Computed values

Compound & Space group & Method & Average linear coefficient of thermal expansion (CTE) at 100 K [ppm/K] & Average linear coefficient of thermal expansion (CTE) at 200 K [ppm/K] & Average linear coefficient of thermal expansion (CTE) at room temperature [ppm/K] & Average linear coefficient of thermal expansion (CTE) at 400 K [ppm/K] & Average linear coefficient of thermal expansion (CTE) at 500 K [ppm/K] & Average linear coefficient of thermal expansion (CTE) at 700 K [ppm/K] \\
\hline
Ba$_2$ZnTeO$_6$ & No. 225 & r2SCAN meta-GGA & 8.0 & 11.5 & 13.0 & 13.8 & 14.2 & 14.5 \\